First-principles data

Q: What does rVV10 give for a (100) slab of FeB-type titanium monosilicide in Pnma (slab thickness = 9.7 Å)?
A: The electronic DOS in a window of about ±0.2 eV centered on the Fermi energy is 0.582 states/eV per atom.

Task: estimate the MACE-MPA-0+D3(BJ) (machine-learned potential) result for monoclinic SnSiO4 in Pc.
Answer: lowest zone-centre optic mode frequency (negative when imaginary) 77.34 cm-1